Computed values

Task: estimate the r2SCAN-D4//ωB97X-D3(BJ) result for gaseous MnO(OH)2 (name: dihydroxooxomanganese) (remark: not checked against measurements).
Answer: vertical ionization energy 9.58 eV, adiabatic electron affinity 1.80 eV and anion vertical detachment energy 2.70 eV

Task: estimate the ωB97X-D3(BJ) result for the reactant complex of the gas-phase oxidative addition RhCp + SiH2Cl2 → RhH(SiHCl2)Cp (spin triplet).
Answer: Si-H distance (bond that the reaction breaks) 1.48 Å, Si-H Mayer bond order (bond that the reaction breaks) 0.95, Rh-Si distance (bond that the reaction forms) 2.30 Å, Rh-Si Mayer bond order (bond that the reaction forms) 0.73, Rh-H distance (bond that the reaction forms) 3.20 Å and Rh-H Mayer bond order (bond that the reaction forms) 0.00

Q: What does r2SCAN+rVV10 give for single In adatom on a freestanding 1T-HfS<sub>2</sub> monolayer?
A: The most stable charge with Fermi level in mid gap is 1 e.

Q: What does rev-vdW-DF2 give for the bromine adatom layer on (010)-oriented ScSi with Sc/Si surface termination (axes chosen so that c < a < b) (lateral cell area: 1.16 nm²) (remark: not checked against measurements; the program warned about an electronic state)?
A: The mean formation energy per adsorbate (0.9 per nm², against Br2(g)) is -3.12 eV, the mean formation energy per adsorbate (2.6 per nm², against Br2(g)) is -3.06 eV, the mean formation energy per adsorbate (3.4 per nm², against Br2(g)) is -3.05 eV, the mean formation energy per adsorbate (5.2 per nm², against Br2(g)) is -2.89 eV, the mean formation energy per adsorbate (6.0 per nm², against Br2(g)) is -2.81 eV and the mean formation energy per adsorbate (6.9 per nm², against Br2(g)) is -2.75 eV.

Task: estimate the hybrid DFT (HSE06) result for the B–O complex (B<sub>C</sub>–O<sub>i</sub>) in 4H-silicon carbide (4H polytype, charge 0, spin 1/2, on the hexagonal site of C, about Cs symmetry, nucleus: Si with 1 O at 1.85 Å, 3 C at 1.86 to 1.91 Å and 1 B at 2.09 Å, 2.09 Å from the atom with the most spin) (remark: this charge is never the stable one; the isotropic part lacks core polarization).
Answer: isotropic ²⁹Si hyperfine coupling a -56.1 MHz and axial ²⁹Si hyperfine coupling b (A∥ = a + 2b) -18.2 MHz

Task: estimate the DFT (PBEsol) result for silicon [Fd-3m, No. 227] (under uniaxial strain perpendicular to (111), in-plane lattice parameters fixed) (remark: not checked against measurements).
Answer: ideal strength in uniaxial strain (first peak of the true stress) 20.0 GPa and engineering tensile strain at the peak stress 18 %

Q: What does RPBE ΔSCF on r2SCAN+rVV10 geometries give for an N atom (in C6H14NSi; bonded to 2 C and Si) of reacted SiH3(NiPr2) (split into C6H14NSi (on O and Ru) and 3 × H (on Ru)) on Ru(0001), with a quarter layer of O in hcp hollows (2×2) (coverage 0.99 per nm²) (remark: its lab check passed, but had no case like this; other products may be lower)?
A: The core-level N 1s binding energy (from the Fermi level, calibrated to one measured line) is 397.68 eV.

Task: estimate the r2SCAN+rVV10 result for CoCp2 adsorbed on β-Si3N4(0001) with 6.0 OH and 6.0 NH per nm² (undissociated, 0.67 molecules/nm²) (remark: the surface is metastable, as it has a lower form).
Answer: deformation energy of the surface 0.15 eV, deformation energy of the adsorbate 0.01 eV, interaction energy of the deformed adsorbate and surface -0.75 eV and nonlocal dispersion term of the adsorption energy -0.32 eV

Task: estimate the LAK on r2SCAN geometries result for a Ga atom (bonded to 5 O at 1.84 to 2.01 Å) in amorphous Ga2O3 (defect-free, quenched sample 4) (remark: such values missed their lab check; a learned potential made the glass).
Answer: quadrupole coupling C_Q of ⁷¹Ga -10.8 MHz

Q: What does PBEsol ΔSCF on r2SCAN+rVV10 geometries give for a surface Co atom (bonded to 7 Si, and to W of the adsorbate; 0.6 Å below the adsorbate-free surface's top heavy atom) beside reacted W(CO)6 (split into C5O5W (on Co and Si) and CO (on Co)) on bare CoSi<sub>2</sub>(111) slab whose topmost trilayer is Si–Co–Si (coverage 0.91 × 10¹⁴ cm⁻²) (remark: its lab check passed, but had no case like this; its calibration, in a metal, may not carry over; other products may be lower)?
A: The core-level Co 2p3/2 binding energy (from the Fermi level, calibrated to one measured line) is 778.42 eV.

Q: What does HSE06 on r2SCAN+rVV10 geometries give for a free-standing (001) film of 8 cation layers cut from tetragonal (P42/nmc) HfO2 (indexed on a 3.6 × 3.6 × 5.2 Å cell, with 2 × (O replaced by 2 F) on each face per 25 Å² cell) (remark: not checked against measurements; the film left that phase as it relaxed, and what it became depends on the search; the k-mesh can miss a band edge)?
A: The ionisation energy (mean of both faces) is 9.45 eV, the electron affinity (mean of both faces) is 3.23 eV and the calculated band gap (counting any surface states) is 6.22 eV.

Task: estimate the HSE06 on r2SCAN geometries result for an In atom (bonded to 5 O; 3.49 Å from the defect) at an O vacancy holding one H (charge -1; as H on metal; the missing O was bonded to 2 In and 2 Zn; nearest metals Ga at 1.6 Å, In at 1.6 Å, Zn at 2.1 Å, Ga at 3.2 Å and Zn at 3.4 Å) in In-Ga-Zn oxide (amorphous, 3:1:1 metal atomic ratio) (remark: such values missed their lab check, which had only other elements; a learned potential made the glass; it may ionize in a larger cell; metals trap two of the electrons, and in HSE06 such forms are almost never as stable as charge +1).
Answer: quadrupole coupling C_Q of ¹¹⁵In 195 MHz

Task: estimate the rev-vdW-DF2 result for the reaction Rh(Me-amd)(CO)2* → Rh(CH3NC(CH3)NCH2)(CO)2* + H* on Rh(111) (Me-amd: N,N'-dimethylacetamidinate).
Answer: C-H distance in the transition state (breaking bond) 1.58 Å, magnitude of the transition state's imaginary frequency (rigid slab) 840 cm-1, net Bader charge on the adsorbate in the transition state -0.10 e and zero-point correction to the forward barrier -0.18 eV

Task: estimate the r2SCAN+rVV10 result for SiH2Cl2 adsorbed on bare anatase TiO2(101) (coverage 0.86 per nm², intact) (remark: at best metastable, as a reacted form is lower in r2SCAN+rVV10).
Answer: net Bader charge on the adsorbate 0.05 e and vacuum level shift on adsorption -0.58 eV

Q: What does LAK + Landauer transport give for Si at the Σ9 (221)[1-10] symmetric tilt grain boundary in bcc Mo (substituting for Mo, 1.12 solute atoms per nm²) (remark: the same calculation in r2SCAN missed its lab check on pure metals' clean boundaries; may not be converged)?
A: The specific resistance added to the clean boundary's is -0.055 fΩ m², the specific resistance is 0.890 fΩ m², the mean electron reflection probability is 50.6 % and the Landauer conductance per area is 0.5687 ×10¹⁵ S/m².

Task: estimate the ωB97M-V//ωB97X-D3(BJ) result for gaseous SnMeBr2⁺ (cation of: dibromo(methyl)tin).
Answer: ground-state spin multiplicity 1

Task: estimate the ωB97X-D3(BJ) result for gaseous ScO(OH)⁻ (doublet, anion of: hydroxooxoscandium).
Answer: Hirshfeld charge on the Sc atom 0.05 e, Hirshfeld charge on the lone O on the central Sc -0.67 e, Hirshfeld charge on the hydroxo ligand -0.38 e, Hirshfeld spin population on the Sc atom 0.98, Hirshfeld spin population on the lone O on the central Sc 0.00 and Hirshfeld spin population on the hydroxo ligand 0.01

Q: What does PBE0-D3(BJ)//ωB97X-D3(BJ) give for the gas-phase dissociative ionization e⁻ + SOBr → SBr⁺ + O + 2 e⁻ (remark: not checked against measurements)?
A: The thermochemical threshold energy at 0 K is 13.99 eV.

Task: estimate the DFT (LDA) result for a 5-layer stack of BN in Ab Bc Ab Ba Ac stacking (stacking listed bottom to top, anions in uppercase) (remark: not checked against measurements).
Answer: lattice constant (fixed at the lone layer's) 2.489 Å, electrostatic potential step (vacuum above minus below) 151.7 mV and out-of-plane 2D polarization (positive upward) 1.343 pC/m

Task: estimate the r2SCAN-D4//ωB97X-D3(BJ) result for the gas-phase dissociative electron attachment e⁻ + Ir(chd) → Ir⁻ + chd (chd: 1,3-cyclohexadiene) (remark: not checked against measurements).
Answer: thermochemical threshold energy at 0 K 1.06 eV

Task: estimate the G0W0@r2SCAN + r2SCAN+rVV10 relaxation energies result for a Ti substitutional on Cd in wurtzite cadmium selenide [P6<sub>3</sub>mc, No. 186] (remark: spin-orbit coupling matters here, and is left out; less sure for a partly filled d or f shell; not converged with the cell's size; not checked against measurements).
Answer: transition level above valence band (+2/+1) 1.04 eV

Q: What does PBEsol ΔSCF on r2SCAN+rVV10 geometries give for a surface Ru atom (bonded to 6 Al and 4 Ru, and to C and Al of the adsorbate; 0.2 Å above the adsorbate-free surface's top heavy atom) beside reacted AlHMe2 (split into C2H6Al (on Ru) and H (on Ru)) on bare (110) face of RuAl (coverage 1.00 × 10¹⁴ cm⁻²) (remark: its lab check passed, but had no case like this; its calibration, in a metal, may not carry over; other products may be lower)?
A: The core-level Ru 3d5/2 binding energy (from the Fermi level, calibrated to one measured line) is 278.92 eV.

Task: estimate the ωB97M-V//ωB97X-D3(BJ) result for the gas-phase dissociation SnMe2(OMe)2⁻ → SnMe(OMe)2 + CH3⁻ (remark: not checked against measurements).
Answer: dissociation energy at 0 K 3.02 eV

Task: estimate the DFT (r2SCAN) result for an O atom (bonded to 3 Zn; to 4 Zn without the defect; 2.60 Å from the defect) at interstitial H (charge +1; as a hydroxyl; nearest metals Zn at 2.3 Å, Zn at 2.4 Å, Zn at 2.4 Å, Zn at 2.5 Å and Zn at 2.9 Å) in amorphous In-Zn mixed oxide with a molar In-to-Zn ratio of 1:5 (remark: not checked against measurements; a learned potential made the glass; includes a lasting rearrangement of the glass; without the cell's charged background, about 0.2 eV higher per unit of positive charge; with the core hole its sign may differ).
Answer: initial-state O 1s binding-energy shift (relative to its element's mean in the defect-free film) -0.51 eV and initial-state O 1s binding-energy shift (relative to the same atom without the defect) -0.62 eV